First-principles data

ZnAl2GeSb4 (Pmn21)
functional: DFT-HSE06
theoretical smallest valence-to-conduction band separation at the same k-point: 1.00 eV

monoclinic BeSiSe₃ (Cm)
functional: DFT-r2SCAN
K0: 40 GPa

cubic Zn₃CoS₄ (zinc cobalt sulfide) (P-43m)
functional: r2SCAN+rVV10
formation energy per atom: -0.84 eV per atom

monoclinic YAsO₄ (P2₁/c)
functional: DFT-r2SCAN
crystal density: 5.10 g cm⁻³
energy above the convex hull of competing phases: 54 meV per atom
crystal binding energy relative to isolated atoms: 5.63 eV per atom
experiment: YAsO4 (chernovite, I41/amd): density = 4.87 g/cm³

Gd2WO6 (P212121)
functional: DFT-r2SCAN
shear modulus: 61 GPa
Young's modulus: 161 GPa

InGaSb2 (I-42d)
functional: DFT-r2SCAN
V/N: 31.9 Å³ per atom

rhombohedral Al₂SrGeO₆ (R-3), temperature: 300
functional: Boltzmann equation in PET-MAD, on a structure that the potential relaxed and DFT didn't
proportion of lattice thermal conductivity due to interband phonon tunnelling at 300 K (Boltzmann transport, machine-learned interatomic potential): 3.78 %
relative contribution of four-phonon processes to the scattering of heat-carrying modes at 300 K, from the Boltzmann transport equation with a machine-learned potential: 3.3 %
mean free path above which phonons carry half of the heat at 300 K (Boltzmann transport, machine-learned potential): 20.2 nm
lattice contribution to the a-axis thermal conductivity at 300 K (MLFF + BTE): 11.17 W m⁻¹ K⁻¹
lattice contribution to the thermal conductivity along b at 300 K (Boltzmann transport, ML interatomic potential): 11.17 W m⁻¹ K⁻¹
MLIP-based BTE lattice thermal conductivity along c at 300 K: 6.87 W m⁻¹ K⁻¹

cubic Ba₂PbTiO₆ (barium lead titanium oxide) (Fm-3m)
functional: DFT-r2SCAN
DOS effective mass of electrons mde: 0.78 m0
hole DOS mass: 6.79 m0
minimum CB to CB+1 separation ΔE_min around the CBM: 1.58 eV
m*e along the lightest axis: 0.38 m0
maximum directional electron effective mass: 0.38 m0
energy separation between the CBM and the opposite-spin conduction band edge: 0.00 eV